First-principles data

SCAN+rVV10 predicts that silver lithium sulfide (Ag3LiS2) [R-3m, no. 166] has a mh* (harmonic average over directions) of 1.320 mₑ.
PBEsol predicts that La6Cd3In [Pmm2] has a cell volume per atom of 30.1 Å³/atom.
r2SCAN+rVV10 predicts that copper phosphide (Cu2P) [Fm-3m, no. 225] has a density of states N(E) averaged over approximately EF ± 0.2 eV of 0.378 states/eV per atom, a ⟨vF⟩ of 7.997 10⁵ m/s, a Drude ħω_p (rms average over x, y and z) of 7.075 eV and an orientationally averaged ρλ figure of merit of 8.186 10⁻¹⁶ Ω m².
PBEsol predicts that ordered Sn0.25Ge0.75S0.5Se0.5 [R3m, no. 160] ((0001) in-plane biaxial strain of -1%) (remark: without LO-TO splitting) has a maximum zone-center phonon frequency (no LO-TO splitting) of 253 cm^-1.
PBEsol gives ordered Ge0.875Si0.125 [Cm, no. 8] ([100]–[010] shear strain: +6.75%) (remark: without LO-TO splitting) a maximum zone-center phonon frequency (no LO-TO splitting) of 382 cm^-1.
r2SCAN gives zinc oxide (ZnO) [R3m, no. 160] (+4.5% [0001] uniaxial strain, lateral dimensions fixed) a strain energy Es of 16.79 meV/atom and a σ (uniaxial, tension positive) of 10.06 GPa.
r2SCAN gives Li2SiSe3 [Imm2, no. 44] a computed smallest direct gap of 1.293 eV.
r2SCAN predicts that Hf4N2AsTe [P-6m2, no. 187] (at the lattice parameters of Hf4C2AsTe) has an electrical resistivity at 300 K of 56.7 μΩ cm.
HSE06 predicts that ordered Ga0.6Al0.4As0.2P0.8 [Imm2, no. 44] has a cell volume per atom of 20.9 Å³/atom.
r2SCAN predicts that NaAgCaPbCl6 [R3] has a static εr of 9.4.
PBEsol gives the Ba-Au-Cu compound Ba2AuCu [P4/mmm, no. 123] an elastic stiffness coefficient c33 of 52.73 GPa, an elastic stiffness coefficient c44 of 14.22 GPa, a Drude ħω_p (rms average over x, y and z) of 5.179 eV, an intraband plasma energy for polarisation parallel to the basal plane of 5.238 eV, an unscreened plasma frequency along c of 5.058 eV and an orientationally averaged ρλ figure of merit of 11.23 10⁻¹⁶ Ω m².
HSE06 predicts that the Pt-Pd-Li-Au compound Pt4Pd6LiAu [I4/mmm, no. 139] has a formation energy from the elements of -0.15 eV atom⁻¹.